First-principles data

GeSeS3 [Pc] / r2SCAN+rVV10 / computed band gap: 1.51 eV
Ag2 Pt1 S4 Zn1 [P2/c, #13] / r2SCAN+rVV10 / total magnetic moment per atom: 0.00 Bohr magnetons per atom
Ba1 Hf1 O6 Sr1 Ti1 [F$\bar{4}$3m, #216] / HSEsol / volume: 12.9 Å3/atom
Ga1 In1 O6 V2 [C2/m, #12] / r2SCAN+U / volumetric mass density: 5.47 g/cm^3 / signed distance to the hull of all other phases (positive above): 77 meV atom⁻¹
Al1 Mn3 Ti2 [P6$_3$/mmc, #194], (20$\bar{2}$3) facet, spin-restricted / DFT-PBEsol / E$_{surf}$: 2.98 J/m2
Gd2 Mo1 O5 [C2/m, #12] / DFT-r2SCAN / volume: 13.7 Å3/atom
Ca1 Cu1 Mn1 Se4 Zn1 [Pm, #6] / DFT-r2SCAN / computed band gap: 0.44 eV
C4 Cu1 Er2 Fe2 Ni1 Y2 [P$\bar{4}$m2, #115] / DFT-r2SCAN (remark: 4f moments left out) / total magnetic moment per atom: 0.00 Bohr magnetons per atom
Ga1 Ge2 Li1 Mn2 [P4mm, #99] / DFT-r2SCAN / volumetric mass density: 5.65 g/cm^3 / signed distance to the hull of all other phases (positive above): 88 meV atom⁻¹ / atomisation energy per atom: 3.28 eV/atom / density of states at the Fermi level: 0.35 per eV per atom
Ni1 Y1 Zn4 [P6$_3$/mmc, #194] / DFT-r2SCAN / volume: 15.7 Å3/atom
Ge3 Mn5 [P6$_3$/mcm, #193] / DFT-r2SCAN / formation energy per atom: -0.19 eV/atom
BiPo2O5F [P3m1], (11-20) surface / DFT-r2SCAN / IP: 5.52 eV